orthorhombic La3ZnO in Cmcm, (150) facet by r2SCAN+rVV10 -> work function 2.8 eV